adsorbed HI on Mo(111) by optB88-vdW//rev-vdW-DF2 (remark: the same calculation in rev-vdW-DF2 missed its lab check on binding energies) => ΔG of adsorption at 200 °C and a pressure of 10 Pa, harmonic adsorbate model 0.31 eV, ΔG of adsorption at 300 °C and a pressure of 10 Pa, harmonic adsorbate model 0.53 eV, ΔG of adsorption at 400 °C and a pressure of 10 Pa, harmonic adsorbate model 0.75 eV